GGA-PBEsol run on Eu2H3Cl (P-3m1, #164), +1.6% equibiaxial strain in (0001) finished: largest atomic spin magnetic moment = 6.660 μ_B, E(ε) − E(0) = 2.628 meV/atom, average in-plane normal stress (+ tensile, − compressive) = 1.739 GPa
GGA-PBEsol run on Na2AlNiO4 (P2/m, #10) (remark: not the ground state) finished: largest atomic spin magnetic moment = 0.763 μ_B
BEEF-vdW run on MnPb3O8 (R-3m, #166) (remark: doubtful: it relaxed to a cell whose proportions differ from the given one's by over 8%) finished: largest atomic spin magnetic moment = 2.847 μ_B, median optical transition energy = 3.523 eV
HISS run on TaNb2Cr2N5 (Imm2, #44), pressure: 15 GPa finished: largest atomic spin magnetic moment = 2.518 μ_B
r²SCAN run on NiIn2SnO6 (R3, #146) finished: largest atomic spin magnetic moment = 1.693 μ_B
BEEF-vdW run on PbBi3Fe3TiO12 (R3, #146) finished: largest atomic spin magnetic moment = 3.991 μ_B
HISS run on Mn2CrGeS6 (R3), +1.5% uniaxial strain along [0001] finished: largest atomic spin magnetic moment = 3.944 μ_B
HSE run on Fr2CuCl5 (P4/mmm, #123), -1.5% equibiaxial strain in (001) (remark: doubtful: the k-mesh, or the interpolation on it, may be too coarse) finished: largest atomic spin magnetic moment = 0.348 μ_B